formula; system; method; result
[In(C7H6N2)(H2O)5]³⁺ complex in water; "octahedral, singlet, ligand bound by 1 ring N, protonated at ring N; ligand, in any protonation state: benzimidazole"; B3LYP-D4/C-PCM with no outer waters; "internuclear distance between the most positively charged H and the O bonded to it 0.974 Å; zero-point vibrational energy (ZPVE) 644.8 kJ mol⁻¹; coordination number of indium 6"
[Ru(C3H4N2)2(H2O)4]³⁺ complex in water; "octahedral, doublet, ligand bound by 2 ring N, protonated at ring N ×2; ligand, in any protonation state: imidazole"; B3LYP-D4/C-PCM with no outer waters; "internuclear distance between the most positively charged H and the O bonded to it 0.973 Å; zero-point vibrational energy (ZPVE) 662.0 kJ mol⁻¹; coordination number of ruthenium 6"
[Sb(HO2)3(OH)3]⁻(aq); "octahedral, singlet, ligand bound by 3 O, protonated at O ×3; ligand, in any protonation state: peroxide"; B3LYP-D4/C-PCM with no outer waters; "internuclear distance between the most positively charged H and the O bonded to it 0.971 Å; zero-point vibrational energy (ZPVE) 238.5 kJ mol⁻¹; coordination number of antimony 6"
[Ni(NO3)2(H2O)4](aq); "octahedral, triplet, ligand bound by 2 O; ligand, in any protonation state: nitrate"; B3LYP-D4/C-PCM with no outer waters; "internuclear distance between the most positively charged H and the O bonded to it 0.971 Å; zero-point vibrational energy (ZPVE) 346.5 kJ mol⁻¹; coordination number of nickel 6"
aqueous [TeF6(OH)]⁻; pentagonal bipyramidal, singlet; B3LYP-D4/C-PCM with no outer waters; "internuclear distance between the most positively charged H and the O bonded to it 0.979 Å; zero-point vibrational energy (ZPVE) 67.8 kJ mol⁻¹; coordination number of tellurium 7"
[Cu(C2H4N4)(OH)(H2O)3]⁺ in aqueous solution; "square pyramidal, doublet, ligand bound by 1 ring N, protonated at ring N; ligand, in any protonation state: 3-amino-1,2,4-triazole"; B3LYP-D4/C-PCM with no outer waters; "internuclear distance between the most positively charged H and the O bonded to it 0.972 Å; zero-point vibrational energy (ZPVE) 431.1 kJ mol⁻¹; coordination number of copper 5"